First-principles data

Ag2WSe4 [I-42m], 2D form, 2 layers
functional: r2SCAN+rVV10
me*: 0.68 m0

Ru3Rh2CoAl6 [C2/m], Pd at the Ru position (PdRu) (site 1 of 2), 1 in 6
functional: PET-MAD-S 1.6 (machine-learned potential)
ΔE_sub: -0.51 eV

Sr4RuGaO8 [Cmmm]
functional: PBE0-1/3
remark: not the ground state
calculated largest Eg near the Fermi energy: 3.892 eV
calculated E_gap (HOMO-LUMO): 3.892 eV
largest single-site spin moment (m_max): 1.873 μ_B

Nb2MoVS8 [P-6m2]
functional: HSE06+D3(BJ)
compression modulus: 64 GPa

Al2CS [I-42d], (110) slab, 10.6 Å film
functional: PET-OMat-S+D3(BJ) (machine-learned potential)
surface energy σ: 1.79 J m-2

NaTaOCl4 [C2/m]
functional: HSE06+D3
cell volume per atom: 23.3 Å³/atom

ordered ZnSe0.2Te0.8 [I-4m2]
functional: PET-MAD-S 1.6 (machine-learned potential)
remark: without LO-TO splitting
ω_max(Γ): 211 cm⁻¹

ScFeCo2C [P4/mmm]
functional: GGA-PBEsol
polycrystalline shear wave velocity: 4.124 km/s
Debye temperature derived from elastic moduli: 620.7 K

Ta2W3TiC6 [P4mm], vanadium at the Ta position (site 2 of 2), 1 in 8
functional: r²SCAN
ΔE_sub: 0.08 eV

Ca4Au2Ge [R-3m], (10-11) surface, 4.3 Å film
functional: GGA-PBEsol
work function: 2.49 eV

Ta2Ni2GeSi [Pmc21], As substituting for Si, 1 in 4
functional: GGA-PBEsol
electronic DOS in a window of about ±0.4 eV centered on the Fermi energy: 0.535 states/eV per atom

Ti3CN2 [P4/nmm], (100) slab, 9.0 Å film
functional: MS1
remark: doubtful: it includes the strain energy of another functional's geometry
surface energy σ: 3.22 J m-2

hexagonal LaH3O3, neutral vacancy on the La sublattice (VLa), 28-atom cell
functional: LAK
net magnetic moment of the simulation cell (spin only): 3 μ_B
largest single-site spin moment (m_max): 0.352 μ_B

K2SiH6 [P-3m1]
functional: MS1
directional harmonic mean hole mass ⟨1/mh*⟩⁻¹: 1.090 m0

rock-salt InSe [Fm-3m], Sr substituting for In, 1 in 16
functional: r²SCAN
lattice parameter along the a axis: 5.896 Å
average distance from the dopant site to its 6 nearest neighbors: 3.009 Å
change in cell volume per atom: 1.614 %

TiAu4Zn3 [P4/mmm], Cu at the Au position (CuAu), 1 in 16
functional: GGA-PBEsol
electronic DOS in a window of about ±0.4 eV centered on the Fermi energy: 0.494 states/eV per atom

Nb5Sn [C2/m]
functional: r2SCAN+SOC
electronic DOS in a window of about ±0.4 eV centered on the Fermi energy: 0.804 states/eV per atom

Ta10Nb [C2/m]
functional: GGA-PBEsol
compression modulus: 205 GPa

BaMg2As2 [I4/mmm], (100) slab, 4.3 Å film
functional: HSE
surface energy σ: 0.58 J m-2

Ni6Sb [P4/mmm], neutral vacancy on the Ni sublattice (VNi) (site 2 of 3), 28-atom cell, Sb-rich
functional: GGA-PBEsol
energy of formation: 1.65 eV

Rb2Se5 [C2/m], (010) slab, 21.2 Å film
functional: HSE
mean distance to the closest neighbouring atom: 2.690 Å
height difference between the highest and lowest nuclei in the film: 20.98 Å
minimum distance between any two atoms: 2.327 Å

ordered Zn0.625Cd0.375S0.25Se0.5Te0.25 [Cm]
functional: vdW-DF3-opt1
remark: doubtful: it includes the strain energy of another functional's geometry
E_form: -0.56 eV/atom

In2AlTe4 [I-42m], (101) slab, 11.3 Å film
functional: r²SCAN
surface energy σ: 0.24 J m-2

HfCoGe [Pnma], (100) surface, 16.0 Å film
functional: r²SCAN
mean distance to the closest neighbouring atom: 2.450 Å
height difference between the highest and lowest nuclei in the film: 15.87 Å
minimum distance between any two atoms: 2.265 Å

Ta2Nb [P-3m1]
functional: GGA-PBEsol
Debye temperature derived from elastic moduli: 267.4 K

Ni3Cu4 [R3m]
functional: GGA-PBEsol
E_form: 0.01 eV/atom

Mn2SnF6 [P-31m]
functional: GGA-PBEsol
largest single-site spin moment (m_max): 4.338 μ_B

Cu5AgAl9 [C2]
functional: EAM (force field)
polycrystalline shear wave velocity: 2.651 km/s
Debye temperature derived from elastic moduli: 358.0 K

Pt3Cu2In [C2/m]
functional: r2SCAN+SOC
electronic DOS in a window of about ±0.4 eV centered on the Fermi energy: 0.391 states/eV per atom

WPd5Cu4 [P4/mmm], neutral vacancy on the Cu sublattice (VCu) (site 2 of 2), 40-atom cell, from the pure elements
functional: r²SCAN
energy of formation: 1.31 eV

FeAl6Ge2 [P-62m], (10-10) slab, 5.8 Å film
functional: HSE
calculated bandgap energy: 0.00 eV

Ni2In2Bi [P3m1], neutral Ni self-interstitial (Ni(i)), 30-atom cell, from the pure elements
functional: MS-PBEl
remark: doubtful: it includes the strain energy of another functional's geometry
energy of formation: 0.74 eV